Computed values

r2SCAN run on AgLi₂AsS₄ [I4̄2m] finished: theoretical minimum direct energy gap = 2.162 eV